First-principles data

r2SCAN+SOC predicts that a Cd_Mg center in GaCuLaMg (F-43m) (1-in-8 replacement) has a density of states within about 0.4 eV of the Fermi level of 0.404 states/eV per atom.
TASK gives a Te_As center (next to 1 Al and 3 Ga) in Al4Ga2N3As3 (P3m1) (1-in-9 replacement) a density of states within about 0.4 eV of the Fermi level of 0.099 states/eV per atom.